Calculated properties

crystal; method; remark; activation enthalpy at 298 K (one step) [kJ/mol]; activation entropy at 298 K and 1 bar (one step) [J/(mol K)]
the gas-phase reaction SnCl3(NHEt) → SnCl3(NH2) + C2H4; PBE0-D3(BJ); not checked against measurements; 260.6; 9